| compound | space group | system | theory | remark | result |
|---|---|---|---|---|---|
| monoclinic HfO2 | P21/c | vacancy of Hf next to a vacancy of O, on the O site with 3 Hf neighbours at a mean 2.08 Å, net spin 0 μB at charge 0 and 1 μB at charge -1, in a metastable form at charge 0 | r2SCAN meta-GGA | one charge is never the lowest (negative U); this method missed its lab check | (0/−) acceptor level above the valence band 0.92 eV; (0/−) acceptor level below the conduction band 3.66 eV |
| sinoite (disilicon dinitride oxide) | - | (B(Si)–C(N)) defect complex, most stable geometry for each charge state | HSE06 hybrid DFT | the pair may not be bound; its two charges lie on unlike sites or axes; not checked against measurements | (−/2−) double acceptor level above the valence band 4.08 eV; pressure derivative of the (-1/-2) level position above the valence-band maximum 20 meV/GPa; pressure derivative of the (-1/-2) level depth below the conduction-band minimum 38 meV/GPa |
| indium gallium zinc oxide | P2/m, no. 10 | (N(O)–V(Zn)) defect complex, cations ordered, before electron capture at the O site with 3 In + 1 Zn (2.12 Å mean bond length), after it at the O site with 2 Ga + 2 Zn (1.99 Å mean bond length), net moment 0 μB at charge +3 and 1 μB at charge +2 | DD-r2SCAN | it has rearranged away from the named sites; the same atoms are lower as another defect; an unsure charge correction | (3+/2+) triple donor level above the valence band 2.13 eV; (3+/2+) triple donor level below the conduction band 1.95 eV |
| 4H-carborundum | - | complex of As at the Si position and vanadium at the Si position, at the h site of Si and the k site of Si, spin moment 1 μB in charge state +1 and 2 μB in charge state 0 | HSE06 hybrid DFT | - | (+/0) donor level above the valence band 1.53 eV; (+/0) donor level below the conduction band 1.61 eV |
| ordered Hf0.5Zr0.5O2 | Pc, no. 7 | (Mg(Hf)–Y(Zr)) defect complex, ordered alloy, ground-state structure in each charge state | DD-r2SCAN | the pair may not be bound; its two charges lie on unlike sites or axes; not checked against measurements | (−/3−) transition level above the valence band 1.64 eV; pressure derivative of the (-1/-3) level position above the valence-band maximum 9 meV/GPa; pressure derivative of the (-1/-3) level depth below the conduction-band minimum 5 meV/GPa |
| stibnite antimony(III) sulfide | Pnma, no. 62 | Ag(Sb), 4c site, 6-fold coordinated by sulfur, average site–S distance 2.84 Å | G0W0 from r2SCAN + r2SCAN+rVV10 relaxation energies | less sure for a partly filled d or f shell; a charge may not be stable; not converged with the cell's size; not checked against measurements | (0/−) acceptor level above the valence band 0.57 eV; (−/2−) double acceptor level above the valence band 0.47 eV |
| elemental silicon | - | (Al(Si)–Te(Si)) defect complex, total magnetic moment 0 μB for q = +1 and 1 μB for q = 0 | HISS | depends on the cell's size; this method missed its lab check | (+/0) donor level above the valence band 1.35 eV; (+/0) donor level below the conduction band 0.06 eV |
| hafnon (hafnium orthosilicate) | - | N(O), total magnetization (μB): 0 for q = +5, 1 for q = +4, metastable minimum for q = +4 | DD-r2SCAN | it has rearranged away from the named sites; the same atoms are lower as another defect; an unsure charge correction | (5+/4+) transition level above the valence band 2.54 eV; (5+/4+) transition level below the conduction band 6.05 eV |
| gallium(III) nitride | - | (O(N)–H(i)) defect complex, total magnetization (μB): 0 for q = +2, 1 for q = +1, metastable minimum for q = +2 | HISS | one charge is never the lowest (negative U); the pair isn't bound at some charges; this method missed its lab check | (2+/+) double donor level above the valence band 3.38 eV; (2+/+) double donor level below the conduction band 0.68 eV |